Q: What does DFT (r2SCAN) give for dicobalt carbide in Pnnm (shear strain of +1.5% between the [001] and [010] directions)?
A: The mean density of states in a window of roughly ±0.2 eV centred on EF is 0.893 states/eV per atom, the energy difference ΔE with respect to the unstrained lattice is 0.678 meV/atom and the shear stress is 1.625 GPa.

Task: estimate the DFT-PBEsol result for molybdenum diphosphide in Cmc2₁ (shear strain of +3% between the [100] and [010] directions).
Answer: mean density of states in a window of roughly ±0.2 eV centred on EF 0.166 states/eV per atom, energy difference ΔE with respect to the unstrained lattice 5.188 meV/atom and shear stress 3.845 GPa

Task: estimate the DFT-PBEsol result for LaIrIn₅ in P4/mmm (+1.6% biaxial strain in (001), no Poisson relaxation).
Answer: mean density of states in a window of roughly ±0.2 eV centred on EF 0.344 states/eV per atom, energy difference ΔE with respect to the unstrained lattice 6.633 meV/atom and average in-plane stress (σxx + σyy)/2 (tensile > 0) 2.762 GPa

Task: estimate the DFT-PBEsol result for Ti4MoN5 in C2/m (-3% biaxial strain in the (001) plane).
Answer: mean density of states in a window of roughly ±0.2 eV centred on EF 0.360 states/eV per atom, energy difference ΔE with respect to the unstrained lattice 34.60 meV/atom and average in-plane stress (σxx + σyy)/2 (tensile > 0) -20.44 GPa

Task: estimate the DFT-PBE result for cubic Laves phase ZrCo₂ (non-spin-polarized).
Answer: mean density of states in a window of roughly ±0.2 eV centred on EF 1.310 states/eV per atom and E − E(FM start) 0.31 meV per Co atom

Q: What does DFT-PBE give for Cu3Al in P4/mmm (-4.5% uniaxial strain along [001], other dimensions held)?
A: The mean density of states in a window of roughly ±0.2 eV centred on EF is 0.296 states/eV per atom and the mean magnitude of the group velocity on the Fermi surface is 10.10 10⁵ m/s.

Q: What does DFT-PBE give for WC in P63mc?
A: The mean density of states in a window of roughly ±0.2 eV centred on EF is 0.422 states/eV per atom.

Q: What does DFT-PBEsol give for tungsten in Fm-3m?
A: The mean density of states in a window of roughly ±0.2 eV centred on EF is 1.251 states/eV per atom and the mean magnitude of the group velocity on the Fermi surface is 5.016 10⁵ m/s.

Q: What does DFT (r2SCAN) give for Li₂PdSb in F-43m?
A: The mean density of states in a window of roughly ±0.2 eV centred on EF is 0.309 states/eV per atom and the mean magnitude of the group velocity on the Fermi surface is 8.185 10⁵ m/s.

Q: What does DFT-PBEsol give for NiCuAl2 in P4/mmm (+1.5% biaxial strain in the (001) plane)?
A: The mean density of states in a window of roughly ±0.2 eV centred on EF is 0.254 states/eV per atom, the mean magnitude of the group velocity on the Fermi surface is 8.670 10⁵ m/s, the energy difference ΔE with respect to the unstrained lattice is 2.538 meV/atom and the average in-plane stress (σxx + σyy)/2 (tensile > 0) is 2.195 GPa.

Q: What does SCAN give for Ti₂Sn in P6₃/mmc (at 5 GPa) (remark: doubtful)?
A: The mean density of states in a window of roughly ±0.2 eV centred on EF is 0.402 states/eV per atom.

Q: What does revPBE give for NbVGa₆ in C2/m?
A: The mean density of states in a window of roughly ±0.2 eV centred on EF is 0.198 states/eV per atom.